{"formula": "CoCu2", "sg": "Fm-3m, No. 225", "xc": "DFT (PBEsol)", "volume per atom [A^3/atom]": 13}
{"formula": "KLaZr2O6", "sg": "C2/m, No. 12", "xc": "vdW-DF2", "volume per atom [A^3/atom]": 20}